Computed values

tetragonal ZnSnP2 (101) covered by tetragonal CuGaSe2 (101), lattice match 2 was studied in r²SCAN+rVV10 with dielectric-dependent hybrid r²SCAN band edges (remark: this method missed its lab check), where its valence band discontinuity ΔEv (positive if higher in CuGaSe2) equals -0.18 eV and its conduction band discontinuity ΔEc (positive if higher in CuGaSe2) equals -0.65 eV.